Calculated properties

At the LDA level, Ti6TaMoCu4 (space group I4/mmm, #139) (remark: doubtful: it includes the strain energy of another functional's geometry) shows a ΔE_mix vs. P4/mmm Ti3MoCu2 and P4/mmm Ti3TaCu2 of 21.38 meV atom⁻¹.